Calculated properties

1. Mg₃Pt₁₂Ge (space group P4/mmm): r2SCAN meta-GGA theoretical E_gap with SO coupling 0.00 eV
2. Ag₄SbTe₂ (space group C2): HSE06 hybrid DFT theoretical E_gap with SO coupling 0.00 eV